## trigonal Nb3SI3Br3Cl (space group P3m1, trigonal)
r²SCAN+rVV10 shifted to the HSE06 gap results
refractive index at 589 nm (across c): 2.64
refractive index at 589 nm (along c): 3.05

## monoclinic CdIr2F12 (cadmium iridium fluoride) (space group C2/c, monoclinic)
DFT (r2SCAN) results
electrons per atom (filled shells, Cd 4d): 10
band centre from the valence band top (filled shells, Cd 4d): -6.89 eV
electrons per atom (filled shells, Ir 5d): 6.0
band centre from the valence band top (filled shells, Ir 5d): -4.66 eV
electrons per atom (filled shells, F 2p): 5.5
band centre from the valence band top (filled shells, F 2p): -4.25 eV

## monoclinic Na2Ni2NpTe4 (sodium nickel neptunium telluride) (space group C2/m, monoclinic)
r²SCAN+rVV10 results
volume: 26.4 Å³ per atom

## tetragonal Ta4Nb4Ru intermetallic (space group I4/mmm, tetragonal)
DFT (r2SCAN) results
volume: 17.4 Å³ per atom